barium lanthanum titanium oxide (Ba3LaTi4O12) (P4/mmm), neutral V_O defect (site 1 of 3), 40-atom simulation cell, with respect to the elemental phases / MACE-MPA-0 (machine-learned potential) / energy of formation: 5.96 eV
zirconium gold carbide (Zr2AuC) (P63/mmc), neutral V_Zr defect, 32-atom supercell / OFR2 / N(E) within ~0.4 eV of EF: 0.691 states/eV per atom
beryllium mercury telluride (BeHg5Te6) (Cm), (010) facet, 20.2-Å-thick slab / r²SCAN / IP: 5.08 eV
perovskite YRuO3, (100) facet, 11.6-Å-thick slab / GGA-PBEsol (remark: doubtful) / work function: 4.22 eV
zirconium platinum germanide (Zr2PtGe) (P21/m), (010) facet, 3.9-Å-thick slab / HSE / calculated energy band gap: 0.00 eV
TaW4Mo5 (P4/mmm), (101) surface, 12.4 Å film / mBEEF (remark: doubtful: it includes the strain energy of another functional's geometry) / surface formation energy: 3.59 J m⁻²
Zr3S2Se4 (P3m1), Sb substituting for Se (site 4 of 4), 1 in 16 / r2SCAN+D3(BJ) (remark: doubtful: the moment doesn't fit the electron count, so bands are partly filled on this k-mesh) / net μ_spin per cell: 0.556 μ_B / largest single-site spin moment (m_max): 0.201 μ_B
Ti-Mo compound TiMo4 (R-3m), (0001) facet, 18.1-Å-thick slab / HSE (remark: doubtful: it includes the strain energy of another functional's geometry) / surface formation energy: 3.08 J m⁻²
Cu3AsS4 (P-43m), Al_As defect, substitution level 1/4 / r²SCAN / lattice parameter along the a axis: 5.248 angstrom / ⟨d⟩ from the doped site to its 4 NNs: 2.274 angstrom / relative variation of the volume per atom: -0.674 %
cesium thorium iodide (Cs2ThI6) (Fm-3m) / HSE03 / calculated energy band gap: 3.80 eV
Ta-Co-Ni-Al compound Ta2CoNi5Al4 (I4/mmm) / GGA-PBEsol / formation energy per atom: -0.51 eV per atom
Ho2SbO2 (I4/mmm), (100) facet, 3.8-Å-thick slab / MACE-MPA-0 (machine-learned potential) / surface formation energy: 0.83 J m⁻²
rhodium iron nickel oxide (RhFeNi2O6) (R3), neutral Ni_Rh defect, 40-atom supercell / r2SCAN+rVV10 / net μ_spin per cell: 29 μ_B / largest single-site spin moment (m_max): 3.862 μ_B
pilsenite (Bi4Te3), (11-20) facet, 9.0-Å-thick slab / GGA-PBEsol / mean nearest-neighbour distance: 2.961 angstrom / distance between the top and bottom atomic planes of the slab: 6.466 angstrom / smallest interatomic separation: 2.868 angstrom
Zr-Nb-Ga compound ZrNbGa (I4/mmm), Zn_Ga defect, substitution level 1/10 / GGA-PBEsol / substitutional energy: 1.14 eV
Ru-Ir-Co compound RuIr2Co (Cm), (010) facet, 6.7-Å-thick slab / GGA-PBEsol / surface formation energy: 3.40 J m⁻²
Ti-W-Ir compound Ti3WIr2, thin (110)-oriented layer, roughly 9 Å in thickness, a {110} face of the cubic parent, outermost iridium substituted with cobalt / HSE / calculated energy band gap: 0.00 eV
Ta-Mo compound Ta3Mo2 (I4/mmm) / r²SCAN / lattice parameter along the a axis: 3.232 angstrom / cell length c: 16.16 angstrom
Fe6Co6NiPd (Amm2) / r²SCAN (remark: doubtful: it includes the strain energy of another functional's geometry) / ΔH_mix relative to Fe3Co3Pd (I4mm) and Fe3Co3Ni (I4mm): 15.96 meV atom⁻¹
hafnium niobium silicide (HfNb2Si2) (P4/mbm), (100) facet, 13.6-Å-thick slab / WC / N(E) within ~0.2 eV of EF: 0.642 states/eV per atom
Sc2CoAs (Amm2), P substituting for As, 1 in 6 / HSE / substitutional energy: -0.38 eV
GeSi3C3Sn (C2), neutral V_C defect (site 4 of 4), 32-atom supercell / HSE / average outward breathing displacement of the defect's nearest neighbours: 0.100 angstrom / largest atomic shift in the host crystal: 0.310 angstrom
Hf-Mn compound Hf4Mn (I4/m) / MS-B86bl / formation energy per atom: -0.06 eV per atom
cubic Rb3Bi, (110) facet, 12.6-Å-thick slab / r2SCAN+SOC / N(E) within ~0.2 eV of EF: 0.500 states/eV per atom